DFT results

* K₄In₄Ge₁₉ (space group P4̄3n, cubic): DFT-r2SCAN formation energy -0.11 eV/atom
* ordered GaTa₀.₅Nb₁.₅O₆ (space group Cm, monoclinic): DFT-r2SCAN atomic volume 11.2 Å^3/atom
* CaPb4Te5 (space group C2/m): DFT-HSE06 theoretical smallest direct band-gap energy Eg,dir 1.57 eV
* TmBiO3 (space group R3c): a thermal average over PBEsol's bands (fitted to HSE06's) m*_cond (electrons, HSE06 bands) 0.678 m_e
* LuBi₃O₆ (space group P2/c, monoclinic): DFT-r2SCAN modulus of rigidity 30 GPa, Young modulus 77 GPa
* Cs₃GaO₃ (space group P2₁/c, monoclinic), start: r²SCAN: G0W0 from r²SCAN minimum direct band gap Eg (G0W0 on r2SCAN) 4.70 eV, G₀W₀/r²SCAN gap difference Eg(direct) − Eg(fundamental) 0.00 eV
* Au2Cr3Hf4Si3O24 (space group P1): DFT-r2SCAN ρ_calc 5.15 g/cm³, E_coh per atom 6.01 eV/atom
* CdGe₂I₆ (space group R3̄, rhombohedral): r²SCAN+rVV10 atomic volume 35.7 Å^3/atom
* LiHg₂ (space group P6₂22, hexagonal): DFT-r2SCAN modulus of rigidity 6 GPa, Young modulus 18 GPa
* Ti₈NbGa₂SbH₃ (space group P4/mmm, tetragonal): a learned potential, on a structure that the potential relaxed and DFT didn't V_MLIP (MLIP-relaxed geometry, not DFT-relaxed) 13.60 Å^3/atom, ΔEf with both energy and relaxation from an ML potential instead of DFT -0.397 eV/atom, MLIP energy above competing phases (MLIP-relaxed structure, no DFT relaxation) 42 meV atom⁻¹
* MgBe7Te8 (space group F-43m): r²SCAN+rVV10 modulus of rigidity 34 GPa, Young modulus 85 GPa
* CsIO₃ (space group Pmn2₁, orthorhombic), temperature: 300: DFT-r2SCAN κL along the highest-κ direction at 300 K (r2SCAN, BTE) 1.00 W m⁻¹ K⁻¹, isotopically pure average lattice thermal conductivity at 300 K (r2SCAN, BTE) 0.93 W m⁻¹ K⁻¹, four-phonon contribution to the total scattering rate of heat-carrying phonons at 300 K (BTE, r2SCAN) 16.0 %, Λ at κ_cum/κL = 0.5 (r2SCAN phonon BTE, 300 K) 6.9 nm, lattice contribution to the thermal conductivity along a at 300 K (Boltzmann transport, r2SCAN functional) 1.00 W m⁻¹ K⁻¹, b-axis κl at T = 300 K obtained by solving the BTE with the r²SCAN functional 0.94 W m⁻¹ K⁻¹